Simulation summary

clean α-Al2O3(0001), surface O atom (bonded to Al, and to W of the adsorbate; 1.4 Å above the adsorbate-free surface's top heavy atom) beside reacted WOCl4 (split into Cl2OW (on Al and O) and 2 × Cl (on Al)), areal coverage of 0.73 per square nanometer by r2SCAN+rVV10 (remark: other products may be lower) => bond length O-Al 1.93 Å, bond length O-W (to the adsorbate) 1.76 Å